OH-terminated m-HfO2(001) (7.6 bridging OH nm⁻²), F atom (bonded to Mo; F-Mo 1.85 Å; one of 3 alike) of intact adsorbed MoF6, adsorbed at an areal density of 0.95/nm²; HSE06 ΔSCF on r2SCAN+rVV10 geometries (remark: its lab check passed, but had no case like this; at best metastable, as a reacted form is lower; less sure, as electrons probably drifted into a level that the hole pulls down); EB(F 1s) (adsorbate-free surface E_vac = 0, calibrated to one experimental line) 689.66 eV
bare hexagonal La2O3(0001) surface, F atom (bonded to 3 La of the surface) of reacted SF6 (split into F4S (on La) and 2 × F (on La)), adsorbed at an areal density of 0.83/nm²; HSE06 ΔSCF on r2SCAN+rVV10 geometries (remark: its lab check passed, but had no case like this; other products may be lower; a little less sure, as it converged slowly); EB(F 1s) (adsorbate-free surface E_vac = 0, calibrated to one experimental line) 688.07 eV